Formula & Space group & Case & Theory & Remark & Result \\
\hline
Nb8Ni3Ru & C2/m & - & DFT (PBEsol) & - & calculated E_gap 0.00 eV \\
TiGa2Al & I-4m2, #119 & - & HSE03+SOC & - & atomic volume 15.6 Å³/atom \\
Sr2EuAl & P4mm & - & r²SCAN+SOC & - & density of states within about 0.2 eV of the Fermi energy 1.107 states/eV per atom; largest atomic spin magnetic moment 6.586 μ_B; largest magnitude of the atomic orbital moment μL 0.273 μ_B \\
AcScTeO6 & P312, #149 & [0001] axis strained by +2%, remaining dimensions unchanged & hybrid DFT (HSE06) & - & calculated E_gap 4.84 eV \\
CsCaH2F & P4/mmm, #123 & - & r²SCAN+D3(BJ)-ATM & - & ε(0) 8.1 \\
NaLi5Cl3Br3 & P1, #1 & - & DFT (PBEsol) & - & atomic volume 23.6 Å³/atom \\
Ba3GaO & Pm-3m, #221 & - & DFT-LDA & - & isotropic Poisson ratio (VRH) 0.296; vL (polycrystal) 3.481 km s⁻¹; transverse wave speed cT in a polycrystalline solid 1.874 km s⁻¹; ΘD (elastic) 200.5 K \\
B2AsN & P-4m2, #115 & ε_biax = +0.5% in the (001) plane & MACE-MPA-0 (machine-learned potential) & doubtful: it relaxed to a cell whose proportions differ from the given one's by over 8%; without LO-TO splitting & ω_max(Γ) 772 cm-1 \\